First-principles data

HSE gives the (100) facet of ordered In$_{0.5}$Ga$_{0.5}$As (P$\bar{4}$m2) (18.7 Å slab) a mean NN distance of 2.523 Å, a film thickness measured between the outermost atomic centers of 17.27 Å and a min. internuclear distance of 2.440 Å.
AK13 predicts that In$_2$Rb$_2$SeS$_3$ (Pm) (remark: doubtful) has a m$_h$* (harmonic average over directions) of 1.192 m0.
vdW-DF-cx gives InAu$_3$Ag (C2/c) a volume of 17.8 Å3/atom.
r²SCAN predicts that Mg substituting for Au in Rb2AuBi (Cmcm) (12.5% Mg) has an a of 11.22 Å, a cell parameter along the b axis of 8.201 Å, a unit-cell parameter c of 6.961 Å, a mean distance between the dopant and its 2 nearest neighbours of 2.820 Å and a change in average atomic volume of 0.654 %.
mBEEF predicts that Cr$_2$TaZrO$_8$ (Cmmm) has a DOS within ~0.4 eV of E$_F$ of 0.241 states/eV per atom, a spin polarization ratio near the Fermi energy of 99.93 % and a maximum local spin moment of 2.627 μB.
GGA-PBEsol predicts that the (10$\bar{1}$0) facet of Ga$_3$RuSr$_2$ (P6$_3$/mmc) (14.9 Å slab) has a DOS within ~0.2 eV of E$_F$ of 0.586 states/eV per atom.
r²SCAN gives a neutral vacancy on the La sublattice (V$_{La}$) (next to 1 As, 2 Bi and 3 Te) in Bi$_2$La$_6$AsTe$_3$ (P$\bar{1}$) (36-site supercell) a DOS within ~0.4 eV of E$_F$ of 0.392 states/eV per atom.
r²SCAN predicts that Zn$_2$Pd$_2$SrBa (C2/m) has a calculated E$_g$ of 0.00 eV.
HSE12 predicts that the (10$\bar{1}$0) facet of SnIrLu (P$\bar{6}$2m) (6.4 Å slab) (remark: doubtful: it includes the strain energy of another functional's geometry) has a γ$_{surf}$ of 1.62 J/m².
GGA-PBEsol gives a (11-20) film of Ta3TiC4 (about 8 Å thick ({110} on the underlying cubic axes)) a calculated E$_g$ of 0.00 eV.
GGA-PBEsol gives Ir4Ag3 (Fmmm) a DOS within ~0.4 eV of E$_F$ of 0.743 states/eV per atom.
LAK gives Mg substituting for Al (site 2 of 2) in SrAl2Te4 (P4/nbm) (1 in 8) (remark: doubtful: it includes the strain energy of another functional's geometry) a substitutional energy of 0.44 eV.
r²SCAN gives HgMnCa$_4$O$_6$ (C2/m) a calculated density of 5.314 g/cm3, a mean NN distance of 2.300 Å, an a of 5.831 Å, a cell parameter along the b axis of 9.992 Å, a unit-cell parameter c of 5.825 Å and an angle between the a and c axes of the conventional cell of 109.5 °.
r2SCAN+rVV10 gives AgSrBa$_2$ (Pnma) a formation energy from the elements of -0.11 eV per atom.
vdW-DF2 gives a neutral vacancy on the Fr sublattice (V$_{Fr}$) in TiFr$_4$Se$_4$ (I$\bar{4}$2m) (36-atom supercell, elemental reference states) (remark: doubtful: it includes the strain energy of another functional's geometry) an E$_f$ of 2.71 eV.
r²SCAN gives AuIrTi$_4$ (P4/mmm) a DOS within ~0.4 eV of E$_F$ of 0.505 states/eV per atom.
r²SCAN gives the (11$\bar{2}$0) facet of AlAgCo$_2$ (P$\bar{6}$m2) (8.0 Å slab) a γ$_{surf}$ of 1.43 J/m².
r2SCAN+SOC predicts that HfMgAs$_2$ (R3m) (remark: doubtful: it includes the strain energy of another functional's geometry) has a formation energy from the elements of -0.87 eV per atom.
SCAN+rVV10 gives the (110) facet of AlIr$_2$W (P4/mmm) (10.0 Å slab) a DOS within ~0.2 eV of E$_F$ of 0.601 states/eV per atom.
HSE gives a neutral vacancy on the Zr sublattice (V$_{Zr}$) (site 1 of 2) in MoWZr$_2$C$_4$ (P2/m) (32-site supercell) a DOS within ~0.4 eV of E$_F$ of 0.241 states/eV per atom.
PET-OMat-S (machine-learned potential) predicts that Y-site La (La$_{Y}$) in YBa$_2$B$_2$O$_6$Cl (P2$_1$/m) (site fraction 1/4) has a substitutional energy of 0.41 eV.
PET-MAD-S 1.6 (machine-learned potential) predicts that Al$_3$ZnPt$_4$ (I4/mmm) has a lowest Γ-point phonon frequency excluding acoustic modes (imaginary reported as negative) of 49.44 1/cm.
MACE-MPA-0 (machine-learned potential) gives Zn$_4$Mg$_2$SeS$_4$Te (Cm) a bulk modulus K of 54 GPa.
GGA-PBEsol predicts that Lu$_2$La$_2$Te$_2$SeS (P2/m) has a calculated E$_g$ of 0.00 eV.